Calculated properties

Q: What does rev-vdW-DF2//r2SCAN+rVV10 give for HCl adsorbed on the hydroxylated bixbyite Y₂O₃ (111) surface (3.1 bridging OH nm⁻²) (coverage 0.52 per nm², reacted: split into Cl (on Y) and H (on O), 1 Cl-H bond opened) (remark: not checked against measurements; other products may be lower)?
A: The reactive adsorption energy from the gas (negative if exothermic) is -2.59 eV.

Q: What does ωB97M-V//r2SCAN+rVV10 give for WF₆ precursor or reactant on a fluorinated hexagonal wurtzite ZnO(10-10) surface with 11.9 fluorine atoms per nm² (coverage 0.75 per nm², reacted: split into WF5 (on O and Zn) and F (on Zn), 1 W-F bond opened) (remark: not checked against measurements; the surface is metastable, as it has a lower form; other products may be lower)?
A: The reactive adsorption energy from the gas (negative if exothermic) is -1.19 eV.

Q: What does r2SCAN+rVV10 give for SiH2(NEt2)2 adsorbed on hydroxylated rutile SnO2(110), with 4.7 terminal OH and 4.7 bridging OH per nm² (coverage 0.58 per nm², reacted: SiC8H23N2 (with H from the surface, on O)) (remark: not checked against measurements; depends on the slab's thickness; other products may be lower)?
A: The reactive adsorption energy from the gas (negative if exothermic) is -1.19 eV.

Q: What does ωB97M-V//r2SCAN+rVV10 give for EtSH adsorbed on bare Si(100), with buckled dimers (p(2×2)) (coverage 0.85 per nm², reacted: split into C2H5S (on Si) and H (on Si), 1 S-H bond opened) (remark: the same calculation in r2SCAN+rVV10 missed its lab check; other products may be lower)?
A: The reactive adsorption energy from the gas (negative if exothermic) is -2.87 eV.

Task: estimate the vdW-DF2 result for SiH₃(NiPr₂)(ads) on clean Ru(0001) (coverage 0.99 per nm², reacted: split into SiC6H14N (on Ru) and 3 × H (on Ru), 3 Si-H bonds opened) (remark: the same calculation in r2SCAN+rVV10 missed its lab check; other products may be lower).
Answer: reactive adsorption energy from the gas (negative if exothermic) -2.52 eV

Q: What does rev-vdW-DF2 give for GaCl3 adsorbed on bare RuAl(110) (coverage 1.00 per nm², reacted: split into GaCl (on Ru) and 2 × Cl (on Al and Ru), 2 Ga-Cl bonds opened) (remark: the same calculation in r2SCAN+rVV10 missed its lab check; counts from the monomer, though the vapour can be largely dimers)?
A: The reactive adsorption energy from the gas (negative if exothermic) is -3.64 eV.

Q: What does vdW-DF2 give for HI on bare CoSi₂(111) terminated by a Si-Co-Si trilayer (coverage 0.91 per nm², reacted: split into I (on Co and Si) and H (on Co), 1 I-H bond opened) (remark: not checked against measurements; other products may be lower)?
A: The reactive adsorption energy from the gas (negative if exothermic) is -1.24 eV.

Task: estimate the RPBE-D3//r2SCAN+rVV10 result for GaEt3 adsorbed on bare Si0.5Ge0.5(100), with buckled dimers (p(2×2)) (coverage 0.82 per nm², reacted: split into GaC4H10 (on Ge) and C2H5 (on Si), 1 Ga-C bond opened) (remark: the same calculation in r2SCAN+rVV10 missed its lab check; one random arrangement of the alloy; other products may be lower).
Answer: reactive adsorption energy from the gas (negative if exothermic) -2.37 eV